First-principles data

[DFT-r2SCAN] YbBO3 (C2/c), (30-1) surface: E_surf = 0.99 J m-2